Calculations on atomic H adsorbed on Mo(110) precovered with 4.6 CN per nm² (1.75 nm² cell) with rev-vdW-DF2 yield a shortest bond from adsorbate H to surface Mo of 1.89 Å.